At the PBE0-D3(BJ)//ωB97X-D3(BJ) level, the gas-phase ion-pair formation e⁻ + SnMe3Ph → SnMe2Ph⁺ + CH3⁻ + e⁻ (remark: not checked against measurements) shows an Eth (thermochemical, 0 K) of 9.01 eV.
At the DFT-PBEsol level, In/Ta co-substituted Pca2₁ Hf0.5Zr0.5O2 (In on 6.25% of cation sites, Ta on 6.25% of cation sites) (0 GPa, Hf14Zr14In2Ta2O64 quasirandom supercell, single configuration) shows a mean static dielectric constant at fixed strain of 24.5, a long-axis (a) static dielectric constant, strain-clamped of 21.5, a strain-clamped static dielectric constant εbb of 27.1 and an εc at fixed strain (static, polar axis) of 24.9.
According to r²SCAN on r²SCAN+rVV10 geometries, an F atom (bonded to Ir of the surface) of adsorbed atomic F on Ir(111) with one fcc-bound O atom per four top-layer Ir atoms (2×2 periodicity) (0.98 nm⁻² coverage) has a ground-state q_Bader(F) of -0.57 e, a Bader charge of F with the core hole (hole charge included) of 0.01 e and an increase in the adsorbate's Bader electron population with the core hole (an overestimate of the charge transfer) of 0.42.
According to CCSD(T)//PBE0-D3(BJ), the gas-phase reaction GeCl3(NiPr2) → GeCl3(NHiPr) + propene (remark: not checked against measurements) has an enthalpy of activation, ΔH‡, at T = 298 K for one step of 277.7 kJ/mol.
According to rev-vdW-DF2, an ordered monolayer of the thiol C2H6S (R-SH → RS* + ½ H2, R = ethyl) on pristine Au(111) (remark: this kind of calculation missed its lab check; without the metal adatoms that real thiolates bind; without the herringbone reconstruction) has a packing density with the lowest energy per molecule among 3.92, 4.58 and 5.49 of 4.58 molecules/nm².
According to HSE06 on r²SCAN geometries, an O atom (neighbours In at 2.13 Å (which has 5 O), In at 2.17 Å (3 O), In at 2.24 Å (5 O), In at 2.62 Å (6 O); 2.59 Å from the defect) at an O vacancy holding one H (charge 0; as H on metal; the missing O was bonded to 2 In and 1 Zn; nearest metals Zn at 1.9 Å, In at 2.2 Å, In at 2.2 Å, In at 3.2 Å and Zn at 3.2 Å) in amorphous InGaZnO4 of low density (5.53 g/cm³) (remark: a learned potential made the glass; it may ionize in a larger cell; this form is never the stable one in HSE06) has a local s spin magnetization inside the PAW sphere of 0.006 electrons and a p component of the local spin magnetization in the PAW sphere of 0.053 electrons.
At the rev-vdW-DF2 level, the reaction N2H4* + Cl* → NH2NH* + HCl* on Rh(111) precovered with 4.0 Cl per nm² (1.01 nm² cell) shows a breaking N-H bond distance at the TS of 3.74 Å, a d(H–Cl) at the transition state for the incipient bond of 1.30 Å, a magnitude of the TS imaginary frequency with the slab atoms held fixed of 175 cm-1, a net QTAIM charge on the adsorbate in the transition state of 0.00 e and a zero-point energy correction to the forward activation energy of -0.17 eV.
According to DD-RSH-CAM, a bismuth substitutional on tantalum (Bi(Ta)) in B-Ta2O5 has a lowest stable charge state of -2 e.